First-principles data

Task: estimate the r2SCAN+rVV10 result for B at the Sb position in alpha-antimony tritelluride.
Answer: shortest B–Te separation, defect charge 0 2.18 Å and displacement of B from the lattice site in charge state 0 1.28 Å

Q: What does DD-RSH-CAM give for B on Te's site in rhombohedral Bi2Te3 [R-3m] (on the 6c site with 3 Bi + 2 Te neighbours at a mean 3.36 Å)?
A: The shortest B–Te separation, defect charge +3 is 2.28 Å, the displacement of B from the lattice site in charge state +3 is 2.75 Å, the shortest B–Te separation, defect charge -1 is 2.30 Å, the displacement of B from the lattice site in charge state -1 is 2.69 Å, the shortest B–Bi separation, defect charge -2 is 2.38 Å and the displacement of B from the lattice site in charge state -2 is 0.68 Å.